With optB88-vdW//rev-vdW-DF2, we obtain for dissociation of adsorbed cyclo[CH(CH₃)CH₂CH₂CH₂CH₂] into cyclo[C(CH₃)CH₂CH₂CH₂CH₂]* and H* on Rh(100) (remark: the same calculation in rev-vdW-DF2 missed its lab check) an activation barrier from the adsorbed reactant of 0.72 eV and an energy of the transition state relative to the gas-phase reactant of -0.16 eV.
Calculations on the reaction Ru(CH3NC(CH3)NCH2)(Me-amd)* → Ru(Me-amd)* + CH3NC(CH3)NCH2* on Al/Ru-terminated RuAl(110) (Me-amd: N,N'-dimethylacetamidinate) with rev-vdW-DF2 (remark: this method missed its lab check; the barrier may be too low, as DFT didn't follow the whole path; the barrier may be far too high, as the path may not begin at the reactant's lowest pose) yield an activation barrier from the adsorbed reactant of 1.72 eV.
With rev-vdW-DF2, we obtain for the reaction Ir(acac)3* → Ir(CH₃C(O)CC(CH₃)O)(acac)2* + H* on Ir(211) precovered with 5.5 O per nm² (1.82 nm² cell, acac: acetylacetonate) (remark: this method missed its lab check on clean surfaces' barriers; the layer rearranges into a higher form than its reference, and a lower one may exist; the search may have missed a lower arrangement of the layer) an activation barrier from the adsorbed reactant of 1.19 eV and an energy of the transition state less that on the clean surface, both relative to the gas of 1.68 eV.
Calculations on the reaction MoCp2Cl2* → MoCp2Cl* + Cl* on Mo(110) precovered with 5.7 CH3 per nm² (slab cell with a surface area of 1.75 nm²) with RPBE//rev-vdW-DF2 (remark: an adsorbed state may be short-lived; the reactant is unbound in this method, so this means little) yield an activation barrier from the adsorbed reactant of 0.44 eV.